- Ga8InAlSb10 in No. 6: DFT (PBEsol) energy of mixing ΔE_mix (reference states: InGa4Sb5 and AlGa4Sb5, both in space group R3m) -0.132 meV per atom